Calculated properties

HSE gives Cu2PbGeS2Se2 (C2) a calculated direct band gap of 2.269 eV.

GW (G0W0 from r²SCAN) gives Hf₂TiGeO₈ (Cmmm, no. 65) a calculated direct band gap of 3.518 eV.